DFT results

monoclinic Ga2O3, Ga vacancy (V_Ga), charge +2, spin 3/2, on the Ga site with 4 O at a mean 1.84 Å, about C1 symmetry, nucleus: Ga with 6 O at 1.90 to 2.11 Å, 1.98 Å from the atom with the most spin / PBEsol on HSE06 geometries (remark: a lower, rearranged state exists; the state is in doubt; the ground state is unsure; the isotropic part lacks core polarization) / isotropic ⁶⁹Ga hyperfine coupling a: -31.0 MHz / axial ⁶⁹Ga hyperfine coupling b (A∥ = a + 2b): -0.32 MHz
wurtzite GaN in P63mc, Fe on Ga's site next to interstitial H, charge 0, spin 2, about Cs symmetry, nucleus: Ga with 4 N at 1.94 to 1.96 Å, 2.93 Å from the atom with the most spin, mean of 2 alike / HSE06 (remark: the isotropic part lacks core polarization) / isotropic ⁶⁹Ga hyperfine coupling a: 7.70 MHz / axial ⁶⁹Ga hyperfine coupling b (A∥ = a + 2b): 0.84 MHz
zinc-blende GaP in F-43m, #216, Ga vacancy (V_Ga), charge 0, spin 3/2, about Td symmetry, nucleus: Ga with 4 P at 2.36 Å, 5.95 Å from the atom with the most spin, mean of 12 alike / r²SCAN on HSE06 geometries (remark: the isotropic part lacks core polarization; in a test radical the isotropic part was over 25% off the all-electron value) / isotropic ⁶⁹Ga hyperfine coupling a: -0.86 MHz / axial ⁶⁹Ga hyperfine coupling b (A∥ = a + 2b): 0.08 MHz
monoclinic InGaZnO4 in P2/m, #10, Al–vacancy complex (Al_Zn–V_Zn), Ga and Zn ordered in rows, charge 0, spin 1/2, about C1 symmetry, nucleus: Ga with 5 O at 1.87 to 2.17 Å, 1.9 Å from the atom with the most spin / DD-PBE0 on HSE06 geometries (remark: this charge is never the stable one; the isotropic part lacks core polarization) / isotropic ⁶⁹Ga hyperfine coupling a: -98.3 MHz / axial ⁶⁹Ga hyperfine coupling b (A∥ = a + 2b): -1.25 MHz
zinc-blende GaAs in F-43m, As on Ga's site, charge +1, spin 1/2, about Td symmetry, nucleus: Ga with 4 As at 2.45 to 2.46 Å, 6.13 Å from the atom with the most spin, mean of 12 alike / PBEsol on HSE06 geometries (remark: the isotropic part lacks core polarization) / isotropic ⁶⁹Ga hyperfine coupling a: 25.4 MHz / axial ⁶⁹Ga hyperfine coupling b (A∥ = a + 2b): 0.99 MHz